formula, space group, system, method, remark, result
HfO2, Pca21, "F on O's site next to La on Hf's site, charge +1, spin 1/2, on the O site with 3 Hf at a mean 2.10 Å, about C1 symmetry, nucleus: O with 1 O at 2.07 Å, 2 Hf at 2.09 to 2.10 Å and 1 La at 2.31 Å, with the most spin", DD-PBE0 on HSE06 geometries, "a lower, rearranged state exists; the electron may be partly the host's own", Fermi contact hyperfine coupling a_iso of ¹⁷O -56.0 MHz; uniaxial hyperfine constant b of the oxygen-17 nucleus (A∥ = a + 2b) -84.4 MHz; e²qQ/h for ¹⁷O -8.68 MHz; N↑ − N↓ in the atom's Voronoi cell 0.510 electrons
4H-silicon carbide, -, "gallium–gallium defect pair (GaSi–GaSi), 4H polytype, charge -1, spin 1/2, on the hexagonal site of Si and the hexagonal site of Si, about Cs symmetry, nucleus: Si with 4 C at 1.85 to 1.90 Å, 3.56 Å from the atom with the most spin, mean of 2 alike", DD-PBE0 on HSE06 geometries, the isotropic part lacks core polarization, ²⁹Si isotropic hf coupling (Axx + Ayy + Azz)/3 7.82 MHz; silicon-29 dipolar hyperfine coupling constant (A∥ − A_iso)/2 -0.19 MHz
β-Ga2O3, C2/m, "Al on Ga's site next to Si on Ga's site, charge +1, at a 6-fold site of Ga and a 4-fold site of Ga, Cs symmetry", RPBE at r²SCAN's lattice, -, average distance between the defect Si atom and 4 neighboring O atoms 1.659 angstrom; average distance between the defect Al atom and 3 neighboring O atoms 1.881 angstrom
germanium, -, "vanadium at a substitutional site, at the measured lattice, charge -1, spin 1, about Td symmetry, nucleus: Ge with 3 Ge at 2.44 Å and 1 V at 2.47 Å, 2.47 Å from the atom with the most spin, mean of 4 alike", PBEsol on HSE06 geometries, the isotropic part lacks core polarization, a_iso(⁷³Ge) 20.8 MHz; ⁷³Ge dipolar hyperfine constant T (A∥ = a_iso + 2T) 0.88 MHz
α-cristobalite SiO₂(101) surface with 2.4 trimethylsiloxy and 2.4 OH groups per nm², -, "band of the symmetric C-H stretch of CH3 bonded to Si (5 modes per cell) at the reacting site after the step O-H* + SiMe3(NMe2) → O-SiMe3* + HNMe2, slab model with a cell area of 1.6 nm²", r²SCAN+rVV10, such values missed their lab check in r2SCAN+rVV10; one of several forms of this termination; the product may have lower forms, intensity-weighted band centre (harmonic) 3019 cm-1; Morse-estimated fundamental ν01 2893 cm-1; harmonic frequency with H replaced by D 2171 cm-1
silicon, -, "bismuth–tellurium defect pair (BiSi–TeSi), net spin moment: 0 μB for charge +3, 1 μB for charge +2", DD-r²SCAN, one charge is never the lowest (negative U); the pair isn't bound at some charges, (2+/3+) CTL above the VBM 0.09 eV; (2+/3+) CTL below the CBM 1.06 eV
diffusion of the pair of substitutional Ti and a vacancy on Si sites in bulk fluorite CoSi2, -, -, PBEsol, not checked against measurements, diffusion barrier 1.96 eV
Al(111) (clean surface), -, "Si atom (bonded to Cl and Si, and to Al of the surface) of intact adsorbed Si2Cl6, areal coverage of 0.91 per square nanometer", r²SCAN ΔSCF on r²SCAN+rVV10 geometries, "not checked against measurements; partly dissociated, with a bond stretched by over 18%; at best metastable, as a reacted form is lower", "Si 2p3/2 binding energy shift with respect to Si bound to 3 Cl and another Si in gaseous Si₂Cl₆ (adsorbate-free surface's work function added) -4.05 eV; Si 2p3/2 core-level shift in the initial-state approximation (referenced to Si bonded to 3 Cl and Si in gas-phase Si₂Cl₆, with the pre-adsorption work function added) -1.49 eV; final-state part of ΔBE(Si 2p3/2) vs. Si bonded to 3 Cl and Si in Si₂Cl₆(g) (work function Φ of the adsorbate-free surface added) -2.56 eV"
Rh(CH₂CHCH₂)₃* → Rh(CH₂CHCH₂)₂(CH₂CHCH)* + H* on Rh(111) precovered with 10.2 O/nm², -, periodic surface cell of 1.57 square nanometres, optB88-vdW//rev-vdW-DF2, the same calculation in rev-vdW-DF2 missed its lab check on clean surfaces' barriers; any barrier to entering the layer is left out, saddle-point energy with respect to the gaseous reactant -0.80 eV
Janus 2H WSSe monolayer (no substrate) with substitutional Te_Se, -, -, HSE06, -, stable defect charge q (EF = midgap) 0.00 e; only thermodynamically stable charge state 0.00 e
HfZrO4, Pc, "Mg on Hf's site next to a vacancy of O, an ordered alloy, in its lowest form at each charge", DD-r²SCAN, a doubtful electronic state; not checked against measurements, "(−/0) CTL above the VBM 4.78 eV; ∂(ε(0/-1) − E_VBM)/∂P 2 meV/GPa; shift per unit pressure of the (0/-1) trap depth measured from the conduction band edge, EC − ET 12 meV/GPa"
reaction Mo(CO)₆* → Mo(CO)₅* + CO* on Si-terminated tetragonal MoSi₂(112) precovered with 6.1 Cl per nm², -, periodic surface cell of 1.65 square nanometres, rev-vdW-DF2, this method missed its lab check on clean surfaces' barriers; the surface itself rearranges; the search may have missed a lower arrangement of the layer; may include a further rebuilding of the surface, forward activation barrier from the adsorbed reactant 1.58 eV; saddle-point energy with respect to the gaseous reactant 1.07 eV
α-aluminium oxide, R-3c, "interstitial iron (Feᵢ), net spin moment: 2 μB for charge +4, 1 μB for charge +3", HSE06, an unsure charge correction; such values missed their lab check, emission FWHM at 0 K for electron capture in charge state +4 0.70 eV
Si DB backed by three Si atoms near the Si(001)/HfO₂ interface, -, "0.6 Å into the Si from interface 1, the upper (001) face of Si against HfO2, total charge 0, reaction: Si-H + H′2 → Si-H′ + HH′", r²SCAN+rVV10, "one path at one site in one model; an end point may not be fully relaxed; more than one step, with one saddle converged; the same calculation in HSE06 missed its lab check", energy barrier from the initial state to the transition state 2.17 eV; barrier height for the reverse reaction 2.06 eV
tetragonal (P42/nmc) Hf0.25Zr0.75O2 with Al on 6.25% of the cation sites and compensating vacancies on 1.56% of the O sites, -, "stress-free, one quasi-random Zr23Hf7Al2O63 cell", PBEsol, "not checked against measurements; the cell is held, and may deform if free", average ion-clamped dielectric constant ε∞ 5.34
MoOF4 adsorbed on Mo(110) precovered with 7.1 CH3 per nm², -, 1.12 nm² cell, RPBE//rev-vdW-DF2, "the same calculation in rev-vdW-DF2 missed its lab check on clean surfaces; the layer rearranges into a higher form than its reference, and a lower one may exist", adsorption energy (negative values indicate binding) 0.61 eV
amorphous In-Ga-Zn oxide (In:Ga:Zn = 2:3:1), -, "O atom (bonded to 2 Ga and 1 Zn; 3.59 Å from the defect) at interstitial H (charge -1; as a hydroxyl; nearest metals In at 2.3 Å, Ga at 2.5 Å, Ga at 2.6 Å, Ga at 2.7 Å and Zn at 3.0 Å)", r2SCAN, "not checked against measurements; a learned potential made the glass; metals trap two of the electrons, and in HSE06 such forms are almost never as stable as charge +1; includes a lasting rearrangement of the glass; without the cell's charged background, about 0.2 eV higher per unit of positive charge; with the core hole its sign may differ", initial-state chemical shift of the O 1s binding energy from its mean in the defect-free film 0.43 eV; change in the atom's initial-state O 1s binding energy on introducing the defect 0.15 eV
gas-phase formation of Sn(CH₃CH₂O)Cl₃ and HCl from SnCl₄ and CH₃CH₂OH by protonolysis, -, -, transition-state theory with Eckart tunneling on ωB97M-V//ωB97X-D3(BJ), this method missed its lab check on rates, log10 of the fraction of collisions leading to reaction at 100 °C (high-pressure limit) -11.1; log10 of the fraction of collisions leading to reaction at 200 °C (high-pressure limit) -9.9; log10 of the fraction of collisions leading to reaction at 300 °C (high-pressure limit) -9.1; log10 of the fraction of collisions leading to reaction at 400 °C (high-pressure limit) -8.5
amorphous Si3N4 with 4.3 NH2 and 4.3 NH per nm², -, "C atom (in C5HF6O2, which has no bond to the surface; bonded to O and 2 C; one of 2 alike) of reacted hexafluoroacetylacetone (enol) (split into C5HF6O2 (with no bond to the surface) and H (on N)), coverage 0.86 per nm²", PBEsol ΔSCF on r²SCAN+rVV10 geometries, "not checked against measurements; one small patch, and a learned potential made the glass; the surface is metastable, as it has a lower form; other products may be lower; less sure, as electrons probably drifted into a level that the hole pulls down", "core-level C 1s binding-energy shift (relative to C bonded to O and 2 C in gaseous Hhfac, a mean over 2 such atoms) -3.22 eV"
aqueous-phase oxidative attack of H₂SO₅ on the Ge–Ge bond of a GeH(GeH₃)₂-GeH₃ cluster representing germanium, -, "microsolvated by 3 additional waters, 1 M etchant with its components preassociated, oxidation in a single step", ωB97M-V/SMD//B3LYP-D4, "this method missed its lab check; B3LYP-D4 and ωB97M-V disagree, so the saddle may be misplaced; probably too high, as this functional overestimates saddles with a long O-O bond; ωB97M-V's barriers for Ge and SiGe are far above those from measured etch rates", Gibbs energy of activation at 25 °C taken as the largest increase from the reactants or any preceding minimum 143.5 kJ mol⁻¹; log10 of the pseudo-first-order Eyring rate constant per bond in s⁻¹ at 25 °C and 1 mol/L preassociated etchant -12.3
cubic scandium(III) oxide, -, interstitial tantalum (Taᵢ), r2SCAN, the spin is unsure; a lower state may be missing, "N_unpaired (q = -1) 0.0; Ta site-projected magnetic moment inside the PAW augmentation sphere, defect charge +4 0.45 Bohr magnetons; Ta site-projected magnetic moment inside the PAW augmentation sphere, defect charge +3 0.97 Bohr magnetons; Ta site-projected magnetic moment inside the PAW augmentation sphere, defect charge +2 1.46 Bohr magnetons; Ta site-projected magnetic moment inside the PAW augmentation sphere, defect charge 0 0.46 Bohr magnetons"
"Ru(0001), with a full layer of H in fcc hollows", -, "C atom (in a molecule with no bond to the surface; bonded to 2 C and S) of intact adsorbed PhSH, coverage 0.99 per nm²", r²SCAN on r²SCAN+rVV10 geometries, "a charge-transfer final state, so the main line may lie higher", "final-state partial charge on C from Bader analysis, including the charge of the core hole -1.26 e; gain in QTAIM electron population of the adsorbate due to the core hole (exaggerates the charge transfer) 0.49"
theta-TaN, P-6m2, "W migration by the vacancy mechanism, path: the lowest for long-range travel along one line, on Ta's site, paired with a vacancy of Ta", PBEsol, a rival form or path lies close; not checked against measurements, "migration volume (positive if pressure raises the barrier) 3.1 Å3; slope of migration energy vs. tensile biaxial strain in the (001) plane -96 meV/%; minimum strain derivative of the migration barrier over orientations, uniaxial stress along [100] (tensile strain positive) -96 meV/%; largest (most positive) strain coefficient of the migration energy among orientations, under uniaxial tension along [100] 80 meV/%"
gallium(III) arsenide, -, "gold atom occupying a gallium lattice site (AuGa), net spin moment: 2 μB for charge 0, 1 μB for charge -1", r2SCAN, the spin is unsure, generalised configuration coordinate offset ΔQ between the 0 and -1 charge states 2.29 amu^½ Å; maximum ionic displacement between the 0 and -1 charge states 0.08 angstrom